{"compound": "HfCu4ZnAl2", "space_group": "P4/mmm", "method": "HSE06", "ΔE_f [eV atom⁻¹]": -0.2}
{"compound": "Ba2SrO3", "space_group": "Immm", "method": "MACE-MPA-0+D3(BJ) (machine-learned potential)", "ΔE_f [eV atom⁻¹]": -2.8}
{"compound": "Ge11C5", "space_group": "P3m1", "method": "BLYP", "remark": "doubtful: it includes the strain energy of another functional's geometry", "ΔE_f [eV atom⁻¹]": 1.0}
{"compound": "Ga5InN6", "space_group": "P3m1", "method": "PBEsol", "ΔE_f [eV atom⁻¹]": -0.4}
{"compound": "Ba2PdO4", "space_group": "Cmmm", "method": "MACE-MPA-0 (machine-learned potential)", "ΔE_f [eV atom⁻¹]": -1.8}
{"compound": "Zr2AuAg", "space_group": "P4mm", "method": "rSCAN", "remark": "doubtful: it includes the strain energy of another functional's geometry", "ΔE_f [eV atom⁻¹]": -0.4}
{"compound": "B2PSb", "space_group": "I-42d", "method": "PET-OMAD-S (machine-learned potential)", "ΔE_f [eV atom⁻¹]": 0.0}
{"compound": "magnesium metagermanate", "space_group": "C2/m", "method": "AM05", "remark": "doubtful: it includes the strain energy of another functional's geometry", "ΔE_f [eV atom⁻¹]": -2.1, "experiment": "MgGeO3 (phase not stated): formation enthalpy = -1208.3 kJ/mol, or -2.5046 eV/atom (298 K)"}